Simulation summary

rhombohedral Y-Au-Cu-Zn compound Y4AuCu2Zn (10-10) (space group R-3m, no. 166), slab thickness = 7.1 Å / BLYP / D(E) averaged from about 0.2 eV below to about 0.2 eV above E_F 0.952 states/eV per atom
hexagonal Ca-Hg compound CaHg2 (space group P6/mmm, no. 191) / BLYP / D(E) averaged from about 0.2 eV below to about 0.2 eV above E_F 0.499 states/eV per atom / avg. Fermi velocity v_F 6.100 10⁵ m/s
tetragonal GeLaNi2Sb (space group P4/nmm, no. 129) / TM / D(E) averaged from about 0.2 eV below to about 0.2 eV above E_F 0.480 states/eV per atom
orthorhombic Ni-Bi compound NiBi3 (010) (space group Pnma, no. 62), slab thickness = 8.2 Å / DFT-PBEsol / D(E) averaged from about 0.2 eV below to about 0.2 eV above E_F 0.440 states/eV per atom